Computed values

Formula  Symmetry  Case  Theory  Isotropic ¹³C hyperfine coupling constant [MHz]  ¹³C anisotropic hyperfine parameter b (A∥ = a + 2b) [MHz]  ∫(ρ↑ − ρ↓) dV over the atom's Voronoi cell [electrons]
4H-SiC  P6$_{3}$mc, #186  interstitial Pt atom, 4H polytype, charge +1, spin 1/2, about C1 symmetry, nucleus: C with 3 Si at 1.79 to 2.17 Å and 1 Pt at 1.93 Å, with the most spin  DD-PBE0 on HSE06 geometries  73.2  44.2  0.473